PBEsol on HSE06 geometries gives C_{Al} in wurtzite AlN (space group P6₃mc) (charge -2, spin 1/2, about Cs symmetry, nucleus: Al with 4 N at 1.86 to 1.90 Å, 2.95 Å from the atom with the most spin, mean of 2 alike) (remark: this charge is never the stable one) a quadrupole coupling eQVzz/h of ²⁷Al of -2.28 MHz and a net spin on the atom (in its Voronoi cell) of 0.013 electrons. PBEsol on HSE06 geometries predicts that N_{O}–C_{O} in α-Al₂O₃ (space group R3̄c) (charge +1, spin 1, about C1 symmetry, nucleus: Al with 5 O at 1.86 to 1.98 Å and 1 N at 1.96 Å, 2.76 Å from the atom with the most spin) (remark: the ground state is unsure) has a quadrupole coupling eQVzz/h of ²⁷Al of 3.15 MHz and a net spin on the atom (in its Voronoi cell) of 0.030 electrons.